DFT results

## Ti₃Mo (#223)
r²SCAN results
magnetic moment: 0.48 μ_B/atom

## Au2InSn2Si3 (P3m1)
r²SCAN results
magnetic moment: 0.00 μ_B/atom

## Te₂S₅ (#137)
r2SCAN+rVV10 results
magnetic moment: 0.00 μ_B/atom

## VPt₂Sb₃ (#1)
r2SCAN+rVV10 results
magnetic moment: 0.01 μ_B/atom

## ScSn₃Bi₅ (#129)
r2SCAN+rVV10 results
magnetic moment: 0.00 μ_B/atom

## Al₃C₂ (#15)
r²SCAN results
magnetic moment: 0.00 μ_B/atom

## Sc₂Si₂N₄Se (#31)
r2SCAN+rVV10 results
magnetic moment: 0.00 μ_B/atom

## ScAlNb₂Te₆ (#62)
r2SCAN+rVV10 results
magnetic moment: 0.00 μ_B/atom

## MnFe₃In₄O₁₂ (#15)
r2SCAN+U+rVV10 results
magnetic moment: 0.00 μ_B/atom

## LiBH₄ (#86)
r²SCAN results
magnetic moment: 0.00 μ_B/atom

## Ca₃₈Mn₇Bi₁₅N₁₅ (#123)
PBEsol results
magnetic moment: 0.00 μ_B/atom

## cubic FeF₃ (#221)
r2SCAN+U results
magnetic moment: 0.00 μ_B/atom

## Cu₄TaO₄ (#14)
r²SCAN results
magnetic moment: 0.00 μ_B/atom

## BaBiSnF₇ (#2)
r2SCAN+rVV10 results
magnetic moment: 0.00 μ_B/atom

## WMoO₅ (#2)
r2SCAN+rVV10 results
remark: the magnetic order is undecided
magnetic moment: 0.00 μ_B/atom

## Sr₅Be₁₀Sc₄O₂₁ (#44)
r²SCAN results
magnetic moment: 0.00 μ_B/atom

## YMnO2(BO3) (Pnna)
r2SCAN+U results
magnetic moment: 0.00 μ_B/atom

## V₃Si₂O₇ (#12)
r2SCAN+U results
magnetic moment: 0.00 μ_B/atom

## ErYO₂(SeO₄) (#110)
r2SCAN+rVV10 results
remark: 4f moments left out
magnetic moment: 0.00 μ_B/atom

## Ti₄Co₂Pd₃Sn₄ (#137)
r²SCAN results
remark: the magnetic order is undecided
magnetic moment: 0.16 μ_B/atom

## BaSiO₃ (#57)
r²SCAN results
magnetic moment: 0.00 μ_B/atom

## orthorhombic CaMoO₃
vdW-DF3-opt2 results
magnetic moment: 0.00 μ_B/atom

## FeRhO₂(SO₄) (#70)
r2SCAN+U+rVV10 results
magnetic moment: 0.00 μ_B/atom

## PtSi₂As₄ (#147)
r2SCAN+rVV10 results
magnetic moment: 0.00 μ_B/atom